Calculated properties

[HISS] Sc3ZrO (space group Pm-3m): density of states within about 0.4 eV of the Fermi level = 1.058 states/eV per atom
[HSE06] IrSn (space group P-3m1, no. 164), Co_Ir, on 1 of 18 sublattice sites: density of states within about 0.4 eV of the Fermi level = 0.321 states/eV per atom
[r2SCAN] NbRh3 (space group Pm-3m), Al substituting for Rh, 16.7% Al: density of states within about 0.4 eV of the Fermi level = 0.610 states/eV per atom
[r2SCAN] NiAs-type AlP (space group P63/mmc), Re substituting for Al, 1 in 24: density of states within about 0.4 eV of the Fermi level = 0.206 states/eV per atom